DFT results

With DFT (r2SCAN), we obtain for Sc3NbP4 in Pm-3m a density of 4.09 g/cm³, an energy above competing phases of 108 meV/atom, a cohesive energy of 5.44 eV/atom and a states at Fermi level of 0.36 per eV per atom.
With DFT (r2SCAN), we obtain for Sr2Pt2Al in Immm a density of 8.23 g/cm³, an energy above competing phases of 28 meV/atom, a cohesive energy of 4.65 eV/atom and a states at Fermi level of 0.38 per eV per atom.
Calculations on Nb3SeS3 in Cm with r²SCAN+rVV10 yield a density of 5.90 g/cm³, an energy above competing phases of 67 meV/atom, a cohesive energy of 5.79 eV/atom and a states at Fermi level of 0.22 per eV per atom.
Calculations on Pt2NiAl in P4/mmm with r²SCAN+rVV10 yield a density of 14.73 g/cm³, an energy above competing phases of -32 meV/atom, a cohesive energy of 5.92 eV/atom and a states at Fermi level of 0.41 per eV per atom.